Simulation summary

formula, space group, case, method, result
bismuth iridium sulfide BiIrS, No. 198, temperature: 300, r²SCAN+rVV10, lattice thermal conductivity along [001] at 300 K obtained by solving the BTE with r2SCAN force constants 18.53 W m⁻¹ K⁻¹
WRu6Ir intermetallic, No. 187, -, time-dependent r²SCAN, energy of the dominant peak in the electron energy-loss spectrum from time-dependent DFT 30.3 eV
manganese aluminum germanide Mn2Al3Ge, No. 5, -, r²SCAN, formation energy from the elements -0.2 eV/atom
lutetium hafnium nitride Lu2Hf2N3, No. 12, -, r²SCAN, average volume per atom 14 A^3/atom
V2CTe, No. 194, -, PBEsol, formation energy from the elements -0.3 eV/atom
CdSnP2 chalcopyrite, -, -, r²SCAN, shear modulus 31 GPa; E-modulus 81 GPa
CdGeSe3, C222, "wavelength: 470, thickness: 500, diameter: 20, bias: 1.2, gap: HSE06, bands: semilocal", "HSE06, with r²SCAN's spin-orbit correction", calculated photodiode band gap 1.81 eV
thorium ruthenium phosphide ThRu2P2, No. 154, -, r²SCAN, bulk modulus B 183 GPa